Simulation summary

alpha-quartz SiO2 (space group P3221), Mg on Si's site next to interstitial F, charge -2, spin 1/2, about C1 symmetry, nucleus: F with 1 Si at 1.77 Å and 1 Mg at 2.09 Å, part of the defect, 2.09 Å from the atom with the most spin; HSE (remark: in a test radical the isotropic part was over 25% off the all-electron value); ¹⁹F principal hyperfine coupling constant (smallest in magnitude) -14.0 MHz; ¹⁹F principal hyperfine coupling constant (intermediate in magnitude) -16.4 MHz; principal fluorine-19 hyperfine coupling of greatest magnitude 651 MHz; AFC^core(¹⁹F) -154 MHz